Q: What does r2SCAN ΔSCF give for the S-vacancy pair (S_O–Va_Ga) in beta-gallium sesquioxide in No. 12 (charge -3, on the Ga site with 4 O at 1.84 to 1.87 Å, the Ga site with 4 O at 1.84 to 1.87 Å, the Ga site with 4 O at 1.84 to 1.87 Å and the O site with 3 Ga at 1.84 to 1.94 Å, atom: O with 3 Ga at 1.89 to 1.93 Å, 2.0 Å from the defect) (remark: such values missed their lab check)?
A: The ΔE_B(O 1s) relative to the same site in the perfect lattice is -2.01 eV, the O 1s core-level shift with respect to the site-averaged pristine bulk value is -1.91 eV, the O 1s initial-state CLS vs. the equivalent site in defect-free bulk is -2.09 eV and the screening contribution to the O 1s binding-energy shift with respect to the corresponding site in the pristine crystal is 0.08 eV.

Task: estimate the DFT-r2SCAN result for an In atom (neighbours O at 2.08, 2.10, 2.11 and 2.16 Å; H at 1.83 Å; nearest metal Zn at 2.85 Å; 1.83 Å from the defect) at interstitial H (charge -1; as H on metal; nearest metals In at 1.8 Å, Zn at 1.9 Å, Zn at 2.1 Å, In at 2.9 Å and In at 2.9 Å) in amorphous In-Zn oxide (In:Zn = 1:2) (remark: not checked against measurements; a learned potential made the glass; usually not the lowest form at this charge; without the cell's charged background, about 0.2 eV higher per unit of positive charge; with the core hole its sign may differ).
Answer: In 1s binding energy shift without final-state effects, relative to the In average in the defect-free film -0.17 eV and initial-state chemical shift of the In 1s XPS binding energy from the same atom's defect-free value -0.33 eV

Task: estimate the LAK on r2SCAN geometries result for an In atom (bonded to 6 O; 3.85 Å from the defect) at an O vacancy holding one H (charge +1; as H on metal; the missing O was bonded to 1 In, 1 Ga and 1 Zn; nearest metals Ga at 1.9 Å, Zn at 2.2 Å, Zn at 2.7 Å, In at 3.0 Å and Ga at 3.7 Å) in amorphous In-Ga-Zn oxide (In:Ga:Zn = 2:1:2) (remark: such values missed their lab check, which had only other elements; a learned potential made the glass; the sign means little, as η is near 1).
Answer: ¹¹⁵In quadrupolar coupling constant C_Q -155 MHz

Task: estimate the binary-encounter-Bethe (BEB) theory on G0W0 levels//ωB97X-D3(BJ) result for gaseous LaBr3 (name: lanthanum tribromide) (remark: not checked against measurements).
Answer: k_iz (Maxwellian, T_e = 2 eV) 7.3e-16 m³/s, k_iz (Maxwellian, T_e = 3 eV) 5.9e-15 m³/s, k_iz (Maxwellian, T_e = 5 eV) 3.5e-14 m³/s and k_iz (Maxwellian, T_e = 10 eV) 1.6e-13 m³/s

Q: What does G0W0@ωB97X-D3(BJ)//ωB97X-D3(BJ) give for gaseous FCO (name: fluoroformyl radical) (remark: not checked against measurements)?
A: The ionisation energy of occupied level 1, counted from the highest, degenerate levels grouped is 11.3 eV, the ionisation energy of occupied level 2, counted from the highest, degenerate levels grouped is 14.6 eV, the ionisation energy of occupied level 3, counted from the highest, degenerate levels grouped is 15.4 eV, the ionisation energy of occupied level 4, counted from the highest, degenerate levels grouped is 18.0 eV, the ionisation energy of occupied level 5, counted from the highest, degenerate levels grouped is 18.3 eV and the ionisation energy of occupied level 6, counted from the highest, degenerate levels grouped is 18.6 eV.

Task: estimate the HSE06 on r2SCAN geometries result for AlAs (space group F-43m) doped with 6.8×10²⁰ cm⁻³ Mg occupying 3.12% of the Al sublattice (periodic array of neutral dopants, at the undoped r2SCAN lattice, no spin-orbit coupling) (remark: not checked against measurements).
Answer: zone-folding-corrected Fermi velocity ratio v_F(doped)/v_F(undoped band) 0.96, unfolded spectral weight at the Fermi wave vector k_F 85 %, Mg-derived fraction of the band at the Fermi level E_F 1.1 % and site-projected band weight at the Fermi surface (replaced atom, before doping) 0.5 %

Task: estimate the HSE06 ΔSCF on r2SCAN geometries result for a Ga atom (neighbours O at 1.83, 1.85, 1.90 and 1.91 Å; nearest metal Zn at 2.93 Å) in amorphous phase of In-Ga-Zn-O with 1:3:6 cation stoichiometry (defect-free, quenched sample 5) (remark: not checked against measurements; a learned potential made the glass).
Answer: ΔBE(Ga 2p) relative to the Ga mean in the defect-free film 0.08 eV

Task: estimate the r2SCAN+rVV10 result for the etch step (*Ge)2(*GeH)Ge• + PF5(g) → (*Ge)2(*GeH)GeF + PF4(g) (the dangling bond taking F from PF5) on H-terminated Ge(100)-(2×1) (one H per dimer atom) (1.28 nm² cell) (remark: a state is metallic, and so sensitive to the k-mesh; other bonds change too).
Answer: Ge-F distance at the transition state (a bond that the reaction forms) 2.18 Å and scissile F–P bond length in the transition structure 2.43 Å

Task: estimate the PBEsol ΔSCF on r2SCAN+rVV10 geometries result for an N atom (in C8H23N4Ta; bonded to 2 C and Ta; accepting an H bond from O; one of 3 alike) of the adsorbed product of the step O-Ta(NMe2)4* + H → O-Ta(NMe2)3(NMeCH2)* + H2 (earlier: Ta(NMe2)5 binds at O-H and loses NMe2 as HNMe2) on silanol-terminated SiO2 (α-cristobalite, (101) face) with 4.9 single ≡Si–OH sites per nm² (coverage 0.61 per nm²) (remark: its lab check passed, but had no case like this; the product may have lower forms).
Answer: BE(N 1s) relative to E_vac of the surface prior to adsorption (single-line experimental calibration) 403.68 eV

Task: estimate the r2SCAN on r2SCAN+rVV10 geometries result for an F atom (in F5Mo; bonded to Mo; one of 2 alike) of reacted MoF6 (split into F5MoO (with O from the slab, on La) and F (on La)) on bare hexagonal La2O3(0001) (coverage 0.83 per nm²) (remark: other products may be lower; a little less sure, as it converged slowly).
Answer: atoms-in-molecules (AIM) charge on F with the core vacancy present and its charge counted 0.06 e and gain in QTAIM electron population of the adsorbate due to the core hole (exaggerates the charge transfer) 0.61

Q: What does PBEsol + non-self-consistent spin-orbit coupling on rescaled r2SCAN geometries give for a free-standing 0.59 nm diameter [100] nanowire of triniobium aluminide (Nb3Al) in No. 223 (8 atoms per repeat, as Al2Nb6) (remark: functionals differ widely on its moments; run without spin, though it may be magnetic)?
A: The density of states at the Fermi level is 1.39 states/(eV atom).

Q: What does binary-encounter-Bethe (BEB) theory on Hartree-Fock orbitals with an ωB97M-V threshold give for gaseous Ge(NH2)3 (name: triamidogermanium) (remark: this method missed its lab check)?
A: The maximum total electron-impact ionization cross section is 11.0 Å².

Q: What does rev-vdW-DF2 give for the reaction IrCp(CO)2* → Ir(CO)2* + (Cp)* on Ir(111) precovered with 5.6 NH per nm² (1.61 nm² cell) (remark: this method missed its lab check on clean surfaces' barriers; the layer has a lower arrangement that the search missed; the barrier may be too high, as the path starts above the reactants' lowest state; counts from the reactant's rearranged layer; the top may be too high, as its layer is in a higher form than the reactant's; the search may have missed a lower arrangement of the layer; no saddle was found on the path; it binds differently on the clean surface)?
A: The coverage-induced shift of the proposed path's energy maximum (vs. clean surface, gas-phase reference) is 3.32 eV.

Q: What does LAK on r2SCAN geometries give for an O atom (bonded to 2 Ga and 1 Zn; 3.24 Å from the defect) at interstitial H (charge +1; as a hydroxyl; nearest metals Zn at 2.2 Å, Zn at 2.4 Å, In at 2.6 Å, Zn at 2.6 Å and Ga at 2.9 Å) in amorphous phase of In-Ga-Zn-O with 1:3:2 cation stoichiometry (remark: such values missed their lab check; a learned potential made the glass)?
A: The ¹⁷O C_Q is 4.61 MHz.

Task: estimate the HISS result for Se substituting for O in wurtzite zinc monoxide (net spin 0 μB at charge +2 and 1 μB at charge +1) (remark: one vibration describes it poorly; such barriers missed their lab check, and real ones can be far lower).
Answer: hole capture barrier E_b (classical, CCD, initial charge state q = +1) 0.67 eV

Task: estimate the DFT-r2SCAN result for wurtzite ZnO doped with 16.7% Mn on the cation sites (stress-free, one quasi-random Zn40Mn8O48 cell, uniform polarization reversal through the layered hexagonal structure) (remark: not checked against measurements; a structure has almost no gap, so the k-mesh may be too coarse; an electronic state is unsure; sensitive to the k-mesh or electronic state).
Answer: ferroelectric switching energy barrier 100.5 meV per formula unit and energy of the polarization-reversed state with respect to the starting state, for a fixed dopant arrangement 0.0 meV per formula unit

Task: estimate the TASK result for an N vacancy near the interface of SiO2 on Si3N4 (1.8 Å into the amorphous Si3N4 from interface 1) (remark: one site in one model; a metastable level in HSE06; the defect moves or rebonds away from this site; the same calculation in HSE06 missed its lab check).
Answer: Fermi level above the amorphous Si3N4 VBM at which charge states +1 and 0 have equal formation energy 2.10 eV and Fermi level above the amorphous Si3N4 VBM at which charge states 0 and -1 have equal formation energy 1.68 eV

Q: What does HSE06 on r2SCAN geometries give for an O atom (bonded to 3 In at 2.09 to 2.13 Å) (the higher in coupling of 2 such) in a-InZnO (In:Zn = 5:1) (defect-free, quenched sample 6) (remark: such values missed their lab check; a learned potential made the glass)?
A: The ¹⁷O C_Q is 5.87 MHz.

Task: estimate the HSE06 on r2SCAN geometries result for a Ga atom (bonded to 6 O at 1.92 to 2.16 Å) in amorphous phase of In-Ga-Zn-O with 1:2:1 cation stoichiometry (defect-free, quenched sample 8) (remark: such values missed their lab check; a learned potential made the glass).
Answer: quadrupole interaction constant C_Q of the ⁷¹Ga nucleus -8.8 MHz

Task: estimate the DFT-PBEsol result for interstitial B at the coincidence interface of Si-terminated CoSi2(111) with β-Si3N4(0001) (one solute atom per 0.49 nm², matched at 4:1 surface cells, rotated by 0°, Si3N4 strained by -1.2% and -1.2%) (remark: not checked against measurements; an idealized interface, with no sites tried inside the Si3N4; it's nearly two separate defects in one place; depends on the coverage, as the cell is narrow).
Answer: segregation energy from its most stable form, which pushes one Co off its site into an interstice, in bulk CoSi2 (negative if bound) (most stable site) 0.02 eV

Q: What does HSE06-D3(BJ)//r2SCAN+rVV10 with a CCSD(T) cluster correction give for the etch step (*N)SiF3 + COF2(g) → *N(COF) + SiF4(g) (COF2 breaking the last Si-N back bond; once the site has reacted with 2 HF) on β-Si3N4(0001) with 6.0 F and 6.0 NH per nm² (1.50 nm² cell) (remark: not checked against measurements)?
A: The reactant adsorption energy (negative if bound) is -0.34 eV, the E_rxn (non-interacting products minus non-interacting reactants) is -0.86 eV and the final-state energy relative to the separated reactants (products still adsorbed) is -1.17 eV.

Q: What does r2SCAN on HSE06 geometries give for N on O's site next to interstitial H in cubic Y2O3 in Ia-3 (charge -1, spin 1/2, about C1 symmetry, nucleus: Y with 6 O at 2.24 to 2.39 Å, 3.75 Å from the atom with the most spin) (remark: hardly checked against measurements for such a metal; this charge is never the stable one; the orbital term is left out, and may be large; the isotropic part lacks core polarization)?
A: The isotropic HFCC of ⁸⁹Y is -24.1 MHz and the ⁸⁹Y dipolar hyperfine coupling constant T (A∥ = A_iso + 2T) is -3.13 MHz.

Q: What does DD-RSH-CAM give for an interstitial As atom in BiSbTe3 in No. 10 (an ordered alloy)?
A: The r_min(As–Te), charge state q = +3 is 2.76 Å and the r_min(As–Te), charge state q = -1 is 2.58 Å.

Q: What does DFT (LDA) give for wurtzite Al0.75Sc0.25N doped with Si (6.25% of cation sites), charge-compensated by cation vacancies (2.08% of cation sites) ((0001) film at +1% biaxial strain, one quasi-random Al32Sc12Si3N48 cell, uniform polarization reversal through the layered hexagonal structure) (remark: not checked against measurements)?
A: The ferroelectric switching energy barrier is 182.2 meV per formula unit, the energy of the polarization-reversed state with respect to the starting state, for a fixed dopant arrangement is -0.8 meV per formula unit and the P_s = ΔP/2 along the c axis is 110.0 μC cm⁻².